Task: estimate the r²SCAN result for a neutral missing N atom (V(N)) in ordered Sc1.5Al0.5N (P6_3/mmc) (N-rich growth conditions).
Answer: defect formation energy 4.9 eV